Calculated properties

FeTi<sub>5</sub>N<sub>6</sub> (space group C2/m)
functional: r²SCAN
remark: not the ground state
a-axis length: 5.184 angstrom
b lattice parameter: 8.973 angstrom
unit cell dimension c: 5.185 angstrom

Pt2B (space group P63/mmc), S substituting for B, 1 in 8
functional: r²SCAN
a-axis length: 3.011 angstrom
unit cell dimension c: 10.13 angstrom
average distance from the dopant site to its 6 nearest neighbors: 2.321 angstrom
ΔV/V (per-atom volumes): 3.697 %

In2Al6As3Sb5 (space group R3m), Te substituting for Sb (site 5 of 5), 1 in 15
functional: r²SCAN
a-axis length: 4.316 angstrom
unit cell dimension c: 84.40 angstrom
average distance from the dopant site to its 4 nearest neighbors: 2.753 angstrom
ΔV/V (per-atom volumes): 0.332 %

B2 PdAl (space group Pm-3m), Sn substituting for Pd, 1 in 16
functional: r²SCAN
a-axis length: 3.075 angstrom
average distance from the dopant site to its 8 nearest neighbors: 2.807 angstrom
ΔV/V (per-atom volumes): 2.294 %

Cu2CdGeTe4 (space group I-42m)
functional: HSE
a-axis length: 6.201 angstrom
unit cell dimension c: 12.02 angstrom
observed: a = 6.14 Å (tetragonal, XRD)

Zr<sub>3</sub>O (space group R-3c), S<sub>O</sub>, sublattice concentration 1/8
functional: r²SCAN
a-axis length: 5.693 angstrom
unit cell dimension c: 15.79 angstrom
average distance from the dopant site to its 6 nearest neighbors: 2.447 angstrom
ΔV/V (per-atom volumes): 2.591 %

cotunnite-type CaF<sub>2</sub>, Ba<sub>Ca</sub>, 12.5% Ba doping
functional: HSE
a-axis length: 6.108 angstrom
b lattice parameter: 3.696 angstrom
unit cell dimension c: 7.110 angstrom
average distance from the dopant site to its 7 nearest neighbors: 2.592 angstrom
ΔV/V (per-atom volumes): 6.396 %

MoVC (space group P3m1)
functional: r²SCAN
a-axis length: 2.970 angstrom
unit cell dimension c: 4.562 angstrom

cesium potassium antimonide (CsKSb3) (space group No. 69), rubidium replacing potassium, sublattice concentration 1/6
functional: r²SCAN
a-axis length: 9.292 angstrom
b lattice parameter: 10.99 angstrom
unit cell dimension c: 17.68 angstrom
average distance from the dopant site to its 10 nearest neighbors: 3.884 angstrom
ΔV/V (per-atom volumes): 0.842 %

chalcopyrite MgGeP<sub>2</sub>, Ag<sub>Mg</sub>, 10% Ag doping
functional: r²SCAN
a-axis length: 5.777 angstrom
unit cell dimension c: 10.52 angstrom
average distance from the dopant site to its 4 nearest neighbors: 2.495 angstrom
ΔV/V (per-atom volumes): -0.464 %

FeV<sub>3</sub>Ti<sub>2</sub> (space group R-3m)
functional: r²SCAN
a-axis length: 5.034 angstrom
unit cell dimension c: 11.49 angstrom

SnAg<sub>2</sub>SrS<sub>3</sub>Se (space group P1), In<sub>Sn</sub>, sublattice concentration 1/4
functional: r²SCAN
a-axis length: 6.328 angstrom
b lattice parameter: 6.345 angstrom
unit cell dimension c: 6.367 angstrom
average distance from the dopant site to its 4 nearest neighbors: 2.492 angstrom
ΔV/V (per-atom volumes): -1.442 %

W<sub>7</sub>Ti<sub>2</sub> (space group P-3m1), vanadium replacing tungsten (next to 4 Ti and 10 W), sublattice concentration 1/28
functional: r²SCAN
a-axis length: 4.475 angstrom
unit cell dimension c: 8.168 angstrom
average distance from the dopant site to its 14 nearest neighbors: 2.906 angstrom
ΔV/V (per-atom volumes): -0.380 %

Al<sub>2</sub>MoZr<sub>3</sub>N<sub>2</sub> (space group P3m1), vanadium replacing zirconium (site 1 of 3), sublattice concentration 1/12
functional: r²SCAN
a-axis length: 3.179 angstrom
unit cell dimension c: 13.93 angstrom
average distance from the dopant site to its 3 nearest neighbors: 2.063 angstrom
ΔV/V (per-atom volumes): -1.875 %

Al<sub>2</sub>PdRu (space group Cmmm)
functional: r²SCAN
a-axis length: 4.292 angstrom
b lattice parameter: 4.295 angstrom
unit cell dimension c: 5.927 angstrom
ρ<sub>calc</sub>: 7.947 g cm⁻³
average nearest-neighbor distance: 2.581 angstrom
mean separation ⟨d⟩ between aluminum and its 14 closest neighbors: 2.782 angstrom

SnPtLaLi (space group F-43m), Pd<sub>Pt</sub>, sublattice concentration 1/8
functional: r²SCAN
a-axis length: 6.948 angstrom
average distance from the dopant site to its 8 nearest neighbors: 3.008 angstrom
ΔV/V (per-atom volumes): 0.074 %